BaMg2Sn2 (space group P4/nmm), r2SCAN structure / r²SCAN + spin-orbit coupling + Boltzmann transport with a constant mean free path (remark: not checked against measurements) / transverse orbital magnetoresistance ratio averaged over three axes for field times mean free path of 100 T nm 3.0 % / transverse orbital magnetoresistance ratio averaged over three axes for field times mean free path of 1000 T nm 120 % / longitudinal Lorentz-force magnetoresistance Δρ/ρ0 (three-axis mean, B × mean free path = 100 T nm) 0.35 % / longitudinal Lorentz-force magnetoresistance Δρ/ρ0 (three-axis mean, B × mean free path = 1000 T nm) 4.5 %
amorphous Si40O70 cell representing SiOₓ at x = 1.75, reaction Si-O + H2O → Si-OH + H-O of one molecule with one Si-O bond, attack at the Si of one SiO4 unit, 1.62 Å bond taken as typical, leaving O shared by 2 Si with a bridging angle of 125° / r²SCAN on r²SCAN+rVV10 geometries (remark: the same calculation in r2SCAN+rVV10 missed its lab check on reaction energies; the glass is a bond-switching model) / energy of the product minus that of the free molecule plus the empty glass 0.77 eV
amorphous multicomponent oxide with In, Ga and Zn cations in a mole ratio of 5:1:6, O atom (neighbours Zn at 1.88 Å (which has 4 O), Zn at 1.94 Å (4 O), Zn at 2.00 Å (4 O), In at 2.20 Å (6 O); 2.39 Å from the defect) at interstitial H (charge 0; as H on metal; nearest metals Zn at 1.7 Å, In at 2.3 Å, In at 2.5 Å, In at 3.1 Å and Zn at 3.2 Å) / r²SCAN (remark: a learned potential made the glass; the structure isn't a minimum in HSE06; this form is never the stable one in HSE06) / contact hyperfine parameter for O-17 -28.8 MHz / smallest-magnitude ¹⁷O A-tensor principal component -10.9 MHz / principal value of A(¹⁷O) with the second-largest magnitude -11.0 MHz / principal ¹⁷O hyperfine coupling constant of largest magnitude -64.4 MHz
reaction Si(CH3)(N(C(CH3)(NCH3))(CH3))* → Me-amd* + SiCH3* on Cu(111), Me-amd: N,N'-dimethylacetamidinate / harmonic transition-state theory on RPBE//rev-vdW-DF2 / log10 of the rate constant of the forward reaction in s⁻¹ at 200 °C 6.7 / log10 of the rate constant of the forward reaction in s⁻¹ at 300 °C 7.7 / log10 of the rate constant of the forward reaction in s⁻¹ at 400 °C 8.4 / log10 of the reverse rate constant in s⁻¹ at 300 °C, per site at unit coverages 8.0